Simulation summary

Sr2HfSe4 (I4/mmm, #139); SevenNet-l3i5 (machine-learned potential); G_H 14.18 GPa; VRH Young's modulus 38.95 GPa; elastic stiffness coefficient c11 97.19 GPa; elastic stiffness coefficient c12 22.48 GPa; elastic stiffness coefficient c13 32.06 GPa; elastic stiffness coefficient c33 95.20 GPa
HfTi2Zn3 (P4/mmm, #123); PBEsol; G_H 51.79 GPa; VRH Young's modulus 136.7 GPa; elastic stiffness coefficient c11 151.4 GPa; elastic stiffness coefficient c12 113.3 GPa; elastic stiffness coefficient c13 114.6 GPa; elastic stiffness coefficient c33 152.3 GPa